We ran r²SCAN on Zr5In3 [Cmmm] and found that its mean Bader effective charge Q_B of Zr is 0.63 e and its mean Bader effective charge Q_B of In is -1.05 e. When KNaNbCl6 [P-31c] is calculated with r2SCAN+rVV10, the mean Bader effective charge Q_B of K is 0.87 e, the mean Bader effective charge Q_B of Na is 0.88 e, the mean Bader effective charge Q_B of Nb is 2.22 e and the mean Bader effective charge Q_B of Cl is -0.66 e. When CaCo₂GeP [I4mm, no. 107] is calculated with r²SCAN, the mean Bader effective charge Q_B of Ca is 1.39 e, the mean Bader effective charge Q_B of Co is -0.09 e, the mean Bader effective charge Q_B of Ge is -0.37 e and the mean Bader effective charge Q_B of P is -0.84 e. When GdPdPtIn [P6₃mc, no. 186] is calculated with r²SCAN, the mean Bader effective charge Q_B of Gd is 1.66 e, the mean Bader effective charge Q_B of Pd is -0.79 e, the mean Bader effective charge Q_B of Pt is -1.34 e and the mean Bader effective charge Q_B of In is 0.47 e. When YBO₂Se [Cmc2₁, no. 36] is calculated with r²SCAN, the mean Bader effective charge Q_B of Y is 2.14 e, the mean Bader effective charge Q_B of B is 2.43 e, the mean Bader effective charge Q_B of O is -1.61 e and the mean Bader effective charge Q_B of Se is -1.34 e. We ran r2SCAN+rVV10 on Sc₃CF₃ [R-3, no. 148] and found that its mean Bader effective charge Q_B of Sc is 1.72 e, its mean Bader effective charge Q_B of C is -2.33 e and its mean Bader effective charge Q_B of F is -0.84 e. We ran r²SCAN on YSc3Ga2 [Immm] and found that its mean Bader effective charge Q_B of Y is 1.39 e, its mean Bader effective charge Q_B of Sc is 1.19 e and its mean Bader effective charge Q_B of Ga is -2.48 e. When La₂SbS₅ [Pbam, no. 55] is calculated with r²SCAN, the mean Bader effective charge Q_B of La is 1.93 e, the mean Bader effective charge Q_B of Sb is 1.46 e and the mean Bader effective charge Q_B of S is -1.06 e.